DFT results

Crystal & Space group & Functional & Result \\
\hline
Li$_3$BeO(PO$_4$) & No. 4 & r²SCAN & theoretical density 2.60 g/cm³; energy relative to competing phases 70 meV/atom; crystal binding energy relative to isolated atoms 5.21 eV per atom \\
Ag$_2$SnBr$_6$ & No. 148 & r2SCAN+rVV10 & theoretical density 5.31 g/cm³; crystal binding energy relative to isolated atoms 2.68 eV per atom \\